C6I2N4Te2 in P21/c, #14, at 6 GPa
functional: TASK
DOS near EF (about ±0.4 eV): 0.161 states/eV per atom

Rh4La3Ge4 in Immm, #71
functional: BEEF-vdW
DOS near EF (about ±0.4 eV): 0.597 states/eV per atom

TiReS4 in P-3m1, at 1 GPa
functional: rev-vdW-DF2
DOS near EF (about ±0.4 eV): 0.630 states/eV per atom
maximum atom-resolved spin moment: 0.001 μB

Pt4Ag2InGa in P4/mmm, -1% biaxial strain in the (001) plane
functional: MS-B86bl
DOS near EF (about ±0.4 eV): 0.285 states/eV per atom

Nb3Co8Zn in P3m1
functional: AM05
DOS near EF (about ±0.4 eV): 1.255 states/eV per atom
spin polarization near the Fermi level: -9.92 %
maximum atom-resolved spin moment: 0.703 μB

UIrSn2 in Immm
functional: MS1
DOS near EF (about ±0.4 eV): 0.836 states/eV per atom
spin polarization near the Fermi level: 56.35 %
maximum atom-resolved spin moment: 2.538 μB

YZrTiNi9 in R3m, +1% biaxial strain in the (0001) plane
functional: vdW-DF2
DOS near EF (about ±0.4 eV): 1.102 states/eV per atom

Ag14RuCo in Cmmm, #65
functional: HSE06 hybrid DFT
DOS near EF (about ±0.4 eV): 0.250 states/eV per atom
spin polarization near the Fermi level: -1.85 %
maximum atom-resolved spin moment: 2.009 μB

MoTiV2S8 in Pmm2, #25
functional: HSE06+D3(BJ)
DOS near EF (about ±0.4 eV): 0.145 states/eV per atom
spin polarization near the Fermi level: 19.46 %
maximum atom-resolved spin moment: 0.918 μB

Sc2CoIn8 in P4/mmm
functional: DFT-LDA
DOS near EF (about ±0.4 eV): 0.463 states/eV per atom

Mo4Se6TeS in P1, #1
functional: rVV10
DOS near EF (about ±0.4 eV): 0.337 states/eV per atom

alpha-CV2, -1% uniaxial strain along [100]
functional: DFT (PBEsol)
DOS near EF (about ±0.4 eV): 0.668 states/eV per atom
strain energy Es: 1.313 meV atom⁻¹
axial stress under uniaxial loading (tensile positive): -3.392 GPa

Cu4Ni8Nb3Ta in Fmm2, #42, at 10 GPa
functional: r2SCAN meta-GGA
DOS near EF (about ±0.4 eV): 0.556 states/eV per atom

americium antimonide in R-3m, #166
functional: PBEsol+SOC
DOS near EF (about ±0.4 eV): 2.019 states/eV per atom
maximum atom-resolved spin moment: 5.950 μB
maximum absolute local orbital moment: 1.079 μB

SnMnSc in Pnma, #62
functional: HSE06 hybrid DFT
DOS near EF (about ±0.4 eV): 0.490 states/eV per atom
maximum atom-resolved spin moment: 4.114 μB

In3Co2Ag4Au3 in P3m1, #156
functional: r2SCAN+rVV10
DOS near EF (about ±0.4 eV): 0.348 states/eV per atom
spin polarization near the Fermi level: -29.34 %
maximum atom-resolved spin moment: 1.930 μB

AlSc3 in Pm-3m, #221
functional: HSE06 hybrid DFT
DOS near EF (about ±0.4 eV): 0.959 states/eV per atom

Ti4CaSrO8 in Amm2, #38
functional: r2SCAN+D3(BJ)
DOS near EF (about ±0.4 eV): 0.406 states/eV per atom

ordered PbTe0.5Se0.5 in P4mm, #99
functional: DFT (PBEsol)
DOS near EF (about ±0.4 eV): 0.318 states/eV per atom

W3Se4 in P63/m, #176, on the lattice of Nb3Se4
functional: r2SCAN+SOC
remark: doubtful: the average over energy may be far from the value at the Fermi level itself, and can even change the other way
DOS near EF (about ±0.4 eV): 0.597 states/eV per atom

TaNbRu4 in P-3m1
functional: r2SCAN meta-GGA
DOS near EF (about ±0.4 eV): 0.957 states/eV per atom

Al5NiAgBa in C2/m, #12
functional: DFT (PBEsol)
DOS near EF (about ±0.4 eV): 0.324 states/eV per atom

Co4HfSc3 in Pmmm, #47, spins ferromagnetic
functional: DFT (PBEsol)
DOS near EF (about ±0.4 eV): 0.579 states/eV per atom
spin polarization near the Fermi level: 15.69 %
maximum atom-resolved spin moment: 0.487 μB

Sb8Te3 in R-3m
functional: r2SCAN+rVV10
DOS near EF (about ±0.4 eV): 0.182 states/eV per atom

pyrochlore bismuth iridate
functional: optB88-vdW
DOS near EF (about ±0.4 eV): 0.350 states/eV per atom

Ag2BeGeSe4 in Ama2, #40
functional: DFT-LDA
DOS near EF (about ±0.4 eV): 0.398 states/eV per atom

InAl3Zn4La4 in Pm, #6
functional: r2SCAN meta-GGA
DOS near EF (about ±0.4 eV): 0.524 states/eV per atom

SnNb3S5Se3 in P3m1, #156
functional: vdW-DF2
DOS near EF (about ±0.4 eV): 0.533 states/eV per atom

MoNb2Ta2P5 in P-6m2, #187, P-6m2 order with 0% unlike pairs
functional: r2SCAN meta-GGA
DOS near EF (about ±0.4 eV): 0.289 states/eV per atom
total energy with respect to the P-6m2 configuration with 13% unlike-atom pairs: -2.834 meV atom⁻¹

W4TaZrNb2Si4 in Amm2, #38
functional: MS-B86bl
DOS near EF (about ±0.4 eV): 0.683 states/eV per atom

ordered Ru2Si0.5Ge0.5 in Pmc21, #26
functional: r2SCAN meta-GGA
DOS near EF (about ±0.4 eV): 0.790 states/eV per atom
G_Hill: 102.3 GPa
VRH Young's modulus: 271.9 GPa
Poisson's ratio νH in the Hill approximation: 0.329
vL (polycrystal): 6.196 km s⁻¹
isotropic aggregate VS: 3.128 km s⁻¹

Mo3VB4 in Cmc21, #36, Cmc21 order with 40% unlike pairs
functional: r2SCAN+SOC
DOS near EF (about ±0.4 eV): 0.488 states/eV per atom